Calculated properties

| Formula | Space group | Case | Theory | Remark | Result |
|---|---|---|---|---|---|
| Ba3Sc2TaO9 | P-3m1 | neutral Ba vacancy (site 2 of 2), 30-atom cell | DFT-r2SCAN | - | density of states within about 0.4 eV of the Fermi energy 0.728 states/eV per atom |
| Sr8RhAu2 | C2/m | (010) surface, 9.6 Å film | rev-vdW-DF2 | doubtful: it includes the strain energy of another functional's geometry | surface energy per unit area 0.43 J m-2 |